When zincblende aluminum phosphide [F-43m] ((111) biaxial strain, ε = -2.4%) is calculated with TPSS, the calculated E_g is 1.41 eV. In experiments on unstrained AlP (zincblende, F-43m), the band gap is 2.52 eV (300 K, indirect). We ran HSE06 on Ga7NAs6 [R3] (on the lattice of Al7NAs6) and found that its calculated E_g is 1.19 eV.